Q: What does PBEsol give for a neutral Sb vacancy in Hf3Zr3NiSb2 in P31m (27-atom cell)?
A: The DOS within ~0.4 eV of EF is 0.907 states/eV per atom.